| formula | symmetry | method | stiffness matrix element C33 [GPa] | stiffness matrix element C44 [GPa] | stiffness matrix element C66 [GPa] | lab value |
|---|---|---|---|---|---|---|
| body-centered cubic V | - | BLYP | 244 | 2.9 | 2.9 | C44 43 GPa (bcc, single crystal, 300 K, adiabatic) |
| titanite-type CaSi2O5 | C2/c, No. 15 | optB88-vdW | 355 | 23.0 | 88.5 | - |
| jadarite NaLiHSiB3O8 | - | r2SCAN+D3 | 131 | 35.2 | 31.0 | - |
| α-NiS | P63/mmc | LAK | 151 | 32.4 | 56.8 | - |